{"formula": "amorphous SiO2 with a surface OH density of 4.1 nm⁻²", "case": "band of the bend of OH bonded to Si (the highest in wavenumber of 3 such; one mode per cell) at the reacting site before the step O-H* + SiMe3(NEt2) → O-SiMe2(NEt2)* + CH4, supercell cross-section 1.5 nm²", "xc": "PBEsol", "remark": "not checked against measurements; one small patch, and a learned potential made the glass; rough, from few k-points", "total in-plane IR intensity per cell (both components added) [km/mol]": 200}